- intermetallic Ru2Al3 (space group I4/mmm), shear strain of +3.38% between the [100] and [001] directions: r2SCAN meta-GGA lowest q = 0 optical phonon frequency ν_opt (minus sign if imaginary) 146.4 1/cm